Simulation summary

GAM run on triclinic CoSb₂F₁₂ (P-1), sheet, 2 ML finished: net moment = 0.20 μB/atom
r²SCAN+SOC run on RhCoP (P4/nmm), (100) surface, 3.5 Å film (remark: doubtful) finished: work function = 4.76 eV
Hartree-Fock run on Sr2Bi2O5 (P21/c), neutral Bi vacancy, 36-atom cell finished: net spin moment of the cell = 1 μB, largest spin moment on one atom = 0.948 μB
HSE06 hybrid DFT run on BiAlO3, (001) film, about 10 Å thick (on the ordered crystal's own axes), with Y for the outermost Bi finished: theoretical band gap = 4.24 eV
SevenNet-0 (machine-learned potential) run on Ag3Cu (P4/nmm) finished: volume = 16.5 Å³/atom
r2SCAN meta-GGA run on SrAuAs (P-6m2), (11-20) surface, 8.8 Å film finished: mean distance to the nearest neighbour = 2.705 Å, distance between the film's outermost nuclei = 6.855 Å, shortest distance between two atoms = 2.466 Å
HSE06 hybrid DFT run on tetragonal CrN (I4/m) (remark: doubtful: the cells may differ in a second way, such as a distortion that only some of them made, so their differences needn't come from the stated change) finished: density of states within about 0.4 eV of the Fermi level = 0.443 states/eV per atom
r²SCAN+rVV10 run on monoclinic Ge₄SSe₂Te (Pm) finished: lattice constant a = 9.134 Å, lattice constant b = 3.843 Å, lattice constant c = 11.97 Å, density = 5.197 g/cm³, mean distance to the nearest neighbour = 2.529 Å, β of the conventional cell = 112.3 °
r2SCAN meta-GGA run on Pt2CuIn4 (R-3m), (10-11) surface, 7.4 Å film finished: theoretical band gap = 0.00 eV
r2SCAN meta-GGA run on triclinic TiTl₃OF₅ (P1), neutral vacancy on the thallium sublattice (site 3 of 3), 30-atom supercell, elemental reference states finished: defect formation energy = 2.72 eV
optB88-vdW run on orthorhombic Rh₇PdMo (Imm2) (remark: doubtful: it includes the strain energy of another functional's geometry) finished: energy of mixing from MoPd8 and MoRh8 in the I4/mmm structure = 13.75 meV/atom
HSE06+D3(BJ) run on Hf2PSe2 (R-3m), sheet, 3 layers finished: theoretical band gap = 0.00 eV
PET-OMAD-S (machine-learned potential) run on monoclinic Pb₂CdBeAs₄ (C2) finished: volume = 26.0 Å³/atom
r2SCAN meta-GGA run on trigonal Zn₂Ni₃Mn (P-3m1), (10-10) surface, thickness t = 3.5 Å finished: theoretical band gap = 0.00 eV
HSE06 hybrid DFT run on FeCuCa₂O₃S, (100) film, thickness ≈ 8 Å (remark: doubtful) finished: theoretical band gap = 1.00 eV
GGA-PBEsol run on cubic NiAc₂MgO₆ (Fm-3m), substitutional nitrogen on the oxygen site, 1 in every 24 substituted finished: theoretical widest gap near the Fermi level = 0.287 eV, theoretical gap between filled and empty levels = 0.000 eV
HSE06 hybrid DFT run on tetragonal NbAsO₅ (P4/n), substitutional germanium on the niobium site, 1 in every 8 substituted (remark: doubtful) finished: theoretical widest gap near the Fermi level = 2.887 eV
HSE06 hybrid DFT run on Zr2TiNi4Sb4 (I-42m), neutral Ti-on-Zr antisite, 33-atom cell, from the pure elements (remark: doubtful: it includes the strain energy of another functional's geometry) finished: defect formation energy = 0.55 eV
DFT-LDA run on PtCoO2 (R-3m), Ga substituting for Pt, 1 in 7 (remark: doubtful) finished: density of states within about 0.4 eV of the Fermi level = 0.284 states/eV per atom
DFT-LDA run on In3GaAl3N7 (Cm), neutral N interstitial, 42-atom cell finished: net spin moment of the cell = 1 μB, largest spin moment on one atom = 0.347 μB
GGA-PBEsol run on orthorhombic Al₆Cu₅Ni (Cmmm), neutral vacancy on the copper sublattice (site 2 of 3), supercell of 36 atoms finished: density of states within about 0.4 eV of the Fermi level = 0.237 states/eV per atom
GGA-PBEsol run on tetragonal NiMnCaP₂ (I-4m2) finished: bulk modulus = 99 GPa
TM run on monoclinic Zn₂Hg₂S₃Se (Cm), (010) surface, thickness t = 10.0 Å finished: ionization energy = 5.76 eV
r2SCAN meta-GGA run on triclinic ZnHgTe₂ (P1), neutral vacancy on the tellurium sublattice (site 6 of 6), 24-atom supercell, elemental reference states finished: defect formation energy = 1.29 eV